We ran PBEsol on BaCuPbO4 (I4mm) (+0.75% biaxial strain in the (100) plane) and found that its electronic DOS in a window of about ±0.2 eV centered on the Fermi energy is 0.390 states/eV per atom and its E(ε) − E(0) is 0.581 meV/atom.
We ran r²SCAN+rVV10 on Ti2SiTe6 (C2/m) and found that its electronic DOS in a window of about ±0.2 eV centered on the Fermi energy is 0.402 states/eV per atom.
We ran LDA on Li₂PbIn (Fm3̄m) (remark: doubtful) and found that its electronic DOS in a window of about ±0.2 eV centered on the Fermi energy is 0.406 states/eV per atom and its average band velocity magnitude at E_F is 10.26 10⁵ m/s.
When murashkoite (FeP) (+1.12% [010]/[001] shear strain) is calculated with PW91 (remark: doubtful), the electronic DOS in a window of about ±0.2 eV centered on the Fermi energy is 0.282 states/eV per atom.
We ran PBEsol on Ge₃Sn (P3m1) and found that its electronic DOS in a window of about ±0.2 eV centered on the Fermi energy is 0.098 states/eV per atom.
When IrCo₂Ag (P4/mmm) is calculated with PBE, the electronic DOS in a window of about ±0.2 eV centered on the Fermi energy is 1.161 states/eV per atom, the average band velocity magnitude at E_F is 3.189 10⁵ m/s, the near-E_F spin polarization is -55.44 %, the maximum local spin moment is 1.921 Bohr magnetons, the Drude plasma energy ħω_p averaged over directions is 6.115 eV and the Drude ħω_p (ab-plane component) is 6.039 eV.
We ran LDA on HfZrNbN₃ (Imm2) and found that its electronic DOS in a window of about ±0.2 eV centered on the Fermi energy is 0.331 states/eV per atom.
When Co₂As (P4/nmm) is calculated with LDA, the electronic DOS in a window of about ±0.2 eV centered on the Fermi energy is 1.355 states/eV per atom, the near-E_F spin polarization is -59.28 % and the maximum local spin moment is 0.613 Bohr magnetons.